Simulation summary

With CHGNet 0.3.0 (machine-learned potential), we obtain for hexagonal TaSi2 (+1.5% biaxial strain in the (0001) plane) an energy relative to the unstrained cell of 3.064 meV/atom and a mean in-plane stress, positive in tension of 2.316 GPa.
With PET-OMAD-S (machine-learned potential), we obtain for HgZnSe2 (Pmc21) a volume of 25.3 Å³ per atom.
With GGA-PBEsol, we obtain for tetragonal SrHfO3 (remark: doubtful) a hole mass (harmonic mean over directions) of 2.316 m_e.
With rev-vdW-DF2, we obtain for Sn2ZrS4Te2 (P-3m1, trigonal) (-2.25% uniaxial strain along [11-20], other dimensions held) a density of states within about 0.2 eV of the Fermi level of 0.423 states/eV per atom, an energy relative to the unstrained cell of 3.518 meV/atom and a uniaxial stress, positive in tension of -1.860 GPa.
Calculations on Fr2TeCl6 (Fm-3m) with HSE yield a computed smallest direct gap of 3.745 eV and a median energy of the optical transitions of 9.017 eV.
Calculations on CoPtPd2Si5 (P3m1, trigonal) with GGA-PBEsol yield a volume of 15.1 Å³ per atom.
With SCAN+rVV10, we obtain for Ti2NbCu6 (P6/mmm, hexagonal) a computed band gap of 0.00 eV.
Calculations on Sr3Mg2Li2As4 (P-3m1) with WC yield a mean electron effective mass of 0.35 electron masses.
With r²SCAN, we obtain for Mg2Pt4B (Cmmm, orthorhombic) (at 9 GPa) a density of states within about 0.2 eV of the Fermi level of 0.274 states/eV per atom.
Calculations on Cd5Zn2Se2Te5 (R3m) with GGA-PBEsol yield a volume of 30.7 Å³ per atom.
With r²SCAN, we obtain for TiNi6Sb (P4/mmm, tetragonal) a lattice constant a of 3.645 Å, a lattice constant c of 7.224 Å, a density of 9.028 g/cm³ and a mean distance to the nearest neighbour of 2.532 Å.
With r²SCAN, we obtain for Hf6N6TeS2 (P-31m, trigonal) an elastic constant C33 of 275.6 GPa, an elastic constant C44 of 94.02 GPa, a Poisson's ratio (Hill average) of 0.283, a longitudinal speed of sound in a polycrystal of 5.306 km/s, a transverse speed of sound in a polycrystal of 2.917 km/s and an elastic Debye temperature of 392.4 K.
Calculations on Mg3La4Ag (P4/mmm, tetragonal) with GGA-PBEsol yield a computed band gap of 0.00 eV.
With SevenNet-l3i5 (machine-learned potential), we obtain for Ti3AlN2 (P63/mmc, hexagonal) a bulk modulus of 194 GPa.
With BLYP, we obtain for Hf3Co4Ga (P4/mmm, tetragonal) a density of states within about 0.2 eV of the Fermi level of 0.802 states/eV per atom, a spin polarisation near the Fermi level of 1.87 % and a largest spin moment on one atom of 0.446 μB.
With r²SCAN, we obtain for SrB2PtO6 (R-3) a hole mass (harmonic mean over directions) of 2.219 m_e.
With GGA-PBEsol, we obtain for HfZr2Ru4Ge4 (Immm, orthorhombic) a lowest optical phonon at the zone centre (negative if imaginary) of 60.60 cm⁻¹.
Calculations on cubic Laves phase HfNi2 with PET-OMat-S (machine-learned potential) yield a longitudinal speed of sound in a polycrystal of 4.725 km/s, a transverse speed of sound in a polycrystal of 2.418 km/s and an elastic Debye temperature of 337.0 K.
With PET-OMat-S (machine-learned potential), we obtain for BaMg2LaFe (P4/mmm, tetragonal) (P4/mmm order) a volume of 28.8 Å³ per atom.
With HISS, we obtain for C4H6N2S2Ge (Pmmn, orthorhombic) a computed band gap of 5.14 eV.
With GGA-PBEsol, we obtain for Pt2S3Te (P-1) (at 1 GPa) a longest distance from Pt to its first shell of neighbours of 2.633 Å and a change in volume of -3.467 %.
Calculations on Hf2Ir2Co2InPb (P-4m2, tetragonal) with OFR2 (remark: doubtful: it includes the strain energy of another functional's geometry) yield a formation energy of -0.35 eV per atom.
With GGA-PBEsol, we obtain for La2CoFeSi4 (Amm2) a formation energy of -0.76 eV per atom.
With vdW-DF2, we obtain for Ru2CoNiAl4 (Immm, orthorhombic) a formation energy of -0.69 eV per atom.
Calculations on Ni2B (Immm, orthorhombic) (at 4 GPa) with BLYP yield a computed band gap of 0.00 eV. Experiment gives Ni2B (I4/mcm) at ambient pressure a band gap of 0 eV (metallic, no gap).
With r²SCAN, we obtain for AuGaSe2 (P-4m2, tetragonal) (on the lattice of AgGaSe2) a computed band gap of 0.00 eV.
With HSE, we obtain for HfTiVN4 (Cmc21) a computed band gap of 0.00 eV.
With GGA-PBEsol, we obtain for YbAu3B2 (P6/mmm, hexagonal) (on the lattice of YbRh3B2) (remark: doubtful: two programs disagree under PBEsol) a density of states within about 0.2 eV of the Fermi level of 0.375 states/eV per atom.
Calculations on CsCl-type TaRu (at 3 GPa) with r²SCAN yield a density of states within about 0.2 eV of the Fermi level of 1.494 states/eV per atom and a mean Fermi velocity of 3.531 10⁵ m/s.
With HSE, we obtain for ordered LaCoSi0.5Ge0.5P (P21/m, monoclinic) (no spin) (remark: doubtful: it includes the strain energy of another functional's geometry) an energy relative to the ferromagnetic start of 251.7 meV per Co atom.
Calculations on Cs2SiH6 (Fm-3m) (-1% uniaxial strain along [001]) with GGA-PBEsol yield an energy relative to the unstrained cell of 0.248 meV/atom and a uniaxial stress, positive in tension of -0.231 GPa.
With GGA-PBEsol, we obtain for Pt5Ni4 (C2/m, monoclinic) a density of states within about 0.2 eV of the Fermi level of 1.622 states/eV per atom, a spin polarisation near the Fermi level of -39.16 % and a largest spin moment on one atom of 0.667 μB.